r²SCAN on r²SCAN+rVV10 geometries predicts that the reaction Si-OH + H2S → Si-SH + H2O of one molecule with one Si-OH bond in non-crystalline SiO2 with 1 mol of OH per 6 mol of Si (simulation cell Si36O75H6) (local environment of one typical 1.61 Å bond: 4 O around the attacked Si, 1 H and 1 Si on the leaving O, whose remaining bond makes 120° with that bond) (remark: barely checked against measurements; the glass is a bond-switching model; probably about 0.2 eV too low, to judge by coupled cluster on molecules) has a transition-state energy (relative to the free gas and the empty glass) of 1.86 eV and an activation barrier (from the molecule's lowest state beside the bond) of 2.04 eV.